Computed values

MgYScAu2 in I-4m2 / AM05 (remark: doubtful: it includes the strain energy of another functional's geometry) / E_f -0.58 eV/atom